Calculated properties

When Pt on In's site in InAlP2 (P-4m2) is calculated with DD-RSH-CAM, the emission linewidth at 300 K for electron capture by the 0 charge state is 0.25 eV. We ran harmonic transition-state theory on optB88-vdW//rev-vdW-DF2 on the reaction MoCl4* → MoCl3* + Cl* on Mo(110) precovered with 10.7 NH per nm² (1.12 nm² cell) (remark: the same calculation in rev-vdW-DF2 missed its lab check on clean surfaces' barriers; may be too fast, as any rise to the separated fragments isn't counted) and found that its log10 of the reactive uptake coefficient at 300 °C, excluding site blocking by the layer is 0.0. When an O vacancy with one H inside, in amorphous InYO (cation ratio In:Y = 5:1) is calculated with HSE06 (remark: a learned potential made the glass; not checked against measurements; leaves out levels buried in the valence band; some of its traps are shallow in r2SCAN, and may ionise in a larger cell), the standard deviation over sites of the occupied Kohn-Sham defect level, charge -1 is 0.28 eV. We ran HSE06 on Sb on Hf's site in HfSiO4 (I41/amd) (charge -2, spin 1/2, about D2d symmetry, nucleus: Si with 4 O at 1.61 to 1.65 Å, 3.03 Å from the atom with the most spin, mean of 2 alike) (remark: this charge is never the stable one) and found that its spin density integrated over the atom's Voronoi cell is 0.011 electrons, its integrated s spin density inside the atomic PAW sphere is -0.001 electrons, its spin-up minus spin-down p occupation in the atom's PAW sphere is -0.003 electrons and its integrated d spin density inside the atomic PAW sphere is -0.001 electrons.